Calculated properties

Task: estimate the r2SCAN+rVV10, averaged at 300 K result for CdO6TeTh (P312, #149).
Answer: average effective mass of holes 4.61 m_e

Task: estimate the HSE06 result for ordered LiBa0.5Ca0.5H3 (P4/mmm, #123).
Answer: theoretical smallest direct gap 2.72 eV